formula  case  theory  remark  log10 of the net rate per site in s⁻¹, ignoring competing reactions (150 °C)  log10 of the net rate per site in s⁻¹, ignoring competing reactions (250 °C)  log10 of the net rate per site in s⁻¹, ignoring competing reactions (350 °C)
amorphous InGaZnO₄ with 6.9 OH/nm²  reaction Ru(tmm)(CO)3 → Ru(tmm)(CO)2* + CO (Ru(tmm)(CO)3 = tricarbonyl(trimethylenemethane)ruthenium) at a full inhibitor layer of butanethiol (bound by BuSH + OH* → C4H9S* + H2O; 5.2 per nm²), less one molecule per cell,, cell footprint 1.16 nm², gas pressure set to 10 Pa  transition-state theory on optB88-vdW//r2SCAN+rVV10  not checked against measurements; a higher saddle may lie on the way; no saddle was found; one patch of a glass that a learned potential made; the products lie above the transition state; the slab has a lower form; with estimated vibrations  -25.9  -21.0  -17.6